* RhCo in R-3m, #166: PBE formation energy per atom 0.07 eV/atom
* MgCd2SSe2 in P-3m1: LDA formation energy per atom -0.77 eV/atom
* ZrTi2SiO8 in P-1: r²SCAN+rVV10 (remark: doubtful: it includes the strain energy of another functional's geometry) formation energy per atom -3.30 eV/atom
* YRu3Si2 in P6/mmm: SCAN (remark: doubtful: it includes the strain energy of another functional's geometry) formation energy per atom -0.72 eV/atom
* Mn2Ni4PbGa in R-3m, #166: PBEsol formation energy per atom -0.07 eV/atom
* SrPbSn2O6 in Amm2, #38: PBE formation energy per atom -1.80 eV/atom
* VTaNb2N4 in R-3m: MACE-MPA-0 (machine-learned potential) formation energy per atom -0.94 eV/atom
* Cs2PtSi2 in P-3m1: MS2 formation energy per atom 0.11 eV/atom
* TiRuO3 in R-3, #148: r²SCAN formation energy per atom -2.16 eV/atom
* Sc5B2N7 in C2/m: MACE-MPA-0 (machine-learned potential) formation energy per atom -1.18 eV/atom
* In3Al3PSb5 in P3m1: PBE (remark: doubtful: it includes the strain energy of another functional's geometry) formation energy per atom -0.10 eV/atom
* HgS in P6_3/mmc, #194: r²SCAN+D4 (remark: doubtful: it includes the strain energy of another functional's geometry) formation energy per atom -0.02 eV/atom; vs experimental value: HgS (phase not stated): formation enthalpy = -58.2 kJ/mol (298 K)